TiSnO4 [Cmmm] by the Bethe-Salpeter equation (on r2SCAN's bands) → Bethe-Salpeter binding energy Eb of the first singlet exciton 0.379 eV, exciton singlet–triplet splitting 17.9 meV, splitting between the lowest singlet and the first non-dark singlet 379 meV